DFT results

ordered InTe$_{0.5}$S$_{0.5}$ (space group #46) by r²SCAN → formation energy -0.46 eV/atom